DFT results

Sr2PN [No. 8] by r²SCAN -> mean distance from N to its nearest neighbour 2.069 Å, mean distance from P to its nearest neighbour 2.297 Å
BiSbOS2 [No. 129], biaxially strained by -1.5% in the (001) plane by SevenNet-l3i5+D3(BJ) (machine-learned potential) -> energy relative to the unstrained cell 5.163 meV/atom, mean in-plane stress, positive in tension -2.746 GPa
InGa3Al2Sb6 [No. 21] by HSE -> calculated smallest direct gap 1.077 eV
Rb3ScAl2Sb3H3 [No. 146] by GGA-PBEsol -> bulk modulus 24 GPa
V2Al3 [No. 83] by r²SCAN -> density 4.261 g/cm³, mean distance to the nearest neighbour 2.606 Å, lattice constant a 6.037 Å, lattice constant c 3.910 Å, mean distance from the V site to its 12 nearest neighbours 2.724 Å
Ga5N2As3 [No. 160] by HISS -> volume 17.6 Å³ per atom
B20 NiSi [P213], -2.4% uniaxial strain along [111] by PBEsol+DMFT -> largest lasting moment of a d shell in the paramagnet 0.029 μB, largest instantaneous moment of a d shell 0.962 μB, mass enhancement of the quasiparticles 1.113
Rb2AuBr [No. 166] by r²SCAN -> volume 41.9 Å³ per atom
BaCaMo4O8 [Amm2] by LDA -> density of states within about 0.4 eV of the Fermi level 0.325 states/eV per atom
HfTaGaC [No. 164], biaxially strained by -0.5% in the (11-20) plane by r2SCAN+SOC -> density of states within about 0.2 eV of the Fermi level 0.288 states/eV per atom, energy relative to the unstrained cell 0.885 meV/atom, mean in-plane stress, positive in tension -1.843 GPa
Tl2ZrF6 [No. 164], at a pressure of 2.5 GPa by HSE -> calculated smallest direct gap 6.200 eV
Ti3MoN4 [No. 187], lattice fixed to that of W3MoN4 by LAK -> calculated band gap 0.00 eV
ZrAuAl [No. 194] by HSE -> volume 18.4 Å³ per atom
LaHBr2 [No. 160] by optB88-vdW -> volume 25.6 Å³ per atom
WCrSi2C4 [P3m1] by vdW-DF-cx -> magnetic moment 0.22 μB per atom
Ti2HgCl4 [No. 12], at a pressure of 2 GPa by r2SCAN+rVV10 -> volume 22.2 Å³ per atom
W5Ta4 [No. 12] by EAM (force field) -> lowest optical phonon at the zone centre (negative if imaginary) 80.67 cm⁻¹
BaAuGaGe2 [I-4m2] by HSE (remark: doubtful: it includes the strain energy of another functional's geometry) -> formation energy -0.46 eV per atom
BaGeF6 [No. 225] by LDA -> formation energy -3.30 eV per atom
NbTa2VC2 [No. 6] by PET-OMAD-S (machine-learned potential) -> bulk modulus 217 GPa
CaZn2P2 [No. 164], +4.5% [11-20] uniaxial strain, lateral dimensions fixed by optB88-vdW -> energy relative to the unstrained cell 16.15 meV/atom, uniaxial stress, positive in tension 5.507 GPa
IrCd2 [No. 225] by GGA-PBEsol -> density of states within about 0.2 eV of the Fermi level 0.434 states/eV per atom, mean Fermi velocity 5.973 10⁵ m/s, shear modulus (Hill average) 24.76 GPa, Young's modulus (Hill average) 69.07 GPa, elastic constant C11 141.8 GPa, elastic constant C12 93.01 GPa
AgSbSe [No. 31] by GGA-PBEsol -> formation energy -0.04 eV per atom
B2NP [No. 122], biaxially strained by -1.2% in the (001) plane by GFN1-xTB (tight binding) -> energy relative to the unstrained cell 4.057 meV/atom, mean in-plane stress, positive in tension -6.361 GPa
Ba2Zn4Bi3P [No. 21], biaxially strained by +1.5% in the (001) plane by r2SCAN+SOC -> volume 27.0 Å³ per atom
PtSi2 [No. 225] by HSE (remark: without LO-TO splitting) -> highest zone-center phonon 313 cm⁻¹
Cu2CaSnSSe3 [Cm] by HSE (remark: doubtful) -> hole mass (harmonic mean over directions) 0.616 m_e
InGaSSe2 [No. 9] by HSE12s -> shear modulus (Hill average) 16.69 GPa, Young's modulus (Hill average) 41.11 GPa, highest zone-centre vibration of the computed cell 391.8 cm⁻¹, energy of mixing from Ga2SSe2 and In2SSe2 in the Imm2 structure -1.633 meV/atom, Poisson's ratio (Hill average) 0.232, longitudinal speed of sound in a polycrystal 3.205 km/s
T′-La2CuO4, (110) biaxial strain, ε_∥ = +3%, ε_⊥ = 0 by r²SCAN -> calculated band gap 0.00 eV
ScZn2SbO6 [No. 146] by r2SCAN+D3(BJ)-ATM -> calculated band gap 3.39 eV
SnGe6Si [No. 156] by GGA-PBEsol -> lowest optical phonon at the zone centre (negative if imaginary) 40.99 cm⁻¹
LaAg2InO4 [No. 164] by r2SCAN+D3(BJ)-ATM -> lowest optical phonon at the zone centre (negative if imaginary) 21.76 cm⁻¹, mean electronic relative permittivity 4.899, long-wavelength refractive index (mean over directions) 2.213